Calculated properties

According to HSE06, As7 Bi24 S48 Tc1 in P1 has a computed energy gap of 1.25 eV.

According to r2SCAN+rVV10, RbDyCdSe₃ (rubidium dysprosium cadmium selenide) in Cmcm (remark: 4f levels left out) has a computed energy gap of 2.54 eV.

According to HSE06, CuHg₂AlTe₄ (copper mercury aluminum telluride) in I4̄2m has a computed energy gap of 0.93 eV.

At the HSE06 level, MgCdZn2O4 in I-42m shows a computed energy gap of 2.48 eV.